Calculated properties

[an independent-particle absorption spectrum (r2SCAN+rVV10, shifted to HSE06's gap)] orthorhombic Ba3NbSb3O [Pnma, orthorhombic]: limiting solar efficiency of a film 100 nm thick = 24.5 %, birefringence at 589 nm = 0.188, refractive index at 589 nm = 2.87, calculated height of the onset of absorption above the band gap = 0.16 eV
[an independent-particle absorption spectrum (r2SCAN+rVV10, shifted to HSE06's gap)] Sn2TeI2 [R-3m]: limiting solar efficiency of a film 100 nm thick = 18.3 %, birefringence at 589 nm = 0.232, refractive index at 589 nm = 4.73, calculated height of the onset of absorption above the band gap = 0.39 eV
[an independent-particle absorption spectrum (r2SCAN+rVV10, shifted to HSE06's gap)] rhombohedral arsenic triselenide [R-3m, rhombohedral]: limiting solar efficiency of a film 100 nm thick = 21.2 %, birefringence at 589 nm = 0.007, refractive index at 589 nm = 6.03, calculated height of the onset of absorption above the band gap = 0.17 eV [measured: As2Se3 (amorphous, glass): refractive index = 2.93 (at 1000 nm)]
[an independent-particle absorption spectrum (r2SCAN+rVV10, shifted to HSE06's gap)] rhombohedral SnAs2Te3I2 [R-3m, rhombohedral]: limiting solar efficiency of a film 100 nm thick = 23.9 %, birefringence at 589 nm = 1.345, refractive index at 589 nm = 5.54, calculated height of the onset of absorption above the band gap = 0.09 eV